1. double perovskite Sr2CoNbO6 (space group No. 225), V_{Sr}[0], 40-atom supercell, referenced to the pure elements: DFT (r2SCAN) (remark: doubtful: the cells may be in different spin or electronic states, so their differences needn't come from the stated change) formation enthalpy 11.05 eV
2. In3SbSe2 (space group No. 139), In_{Sb}[0], 30-atom supercell, referenced to the pure elements: hybrid DFT (HSE06) (remark: doubtful: it includes the strain energy of another functional's geometry) formation enthalpy 0.44 eV
3. PtAgCuAl3 (space group No. 25), Al_{Cu}[0], 24-atom supercell, referenced to the pure elements: r2SCAN+SOC formation enthalpy 0.30 eV
4. Al6As5Sb (space group No. 25), Sb_{i}[0], 48-atom supercell, referenced to the pure elements: r2SCAN+rVV10 formation enthalpy 4.26 eV
5. In5AlAs6 (space group P-1), neutral As-on-Al antisite, 48-atom cell, from the pure elements: hybrid DFT (HSE06) (remark: doubtful: it includes the strain energy of another functional's geometry) formation enthalpy 0.85 eV
6. CsKNiC4N4 (space group No. 15), V_{N}[0] (site 1 of 2), 44-atom supercell, referenced to the pure elements: SevenNet-l3i5+D3(BJ) (machine-learned potential) formation enthalpy 4.12 eV
7. Au5Ag2Cu (space group No. 12), V_{Cu}[0], 32-atom supercell, referenced to the pure elements: vdW-DF (remark: doubtful: it includes the strain energy of another functional's geometry) formation enthalpy 0.27 eV
8. Sc2Co6B (space group No. 225), Co_{Sc}[0], 36-atom supercell, referenced to the pure elements: hybrid DFT (HSE06) (remark: doubtful: it includes the strain energy of another functional's geometry) formation enthalpy -10.40 eV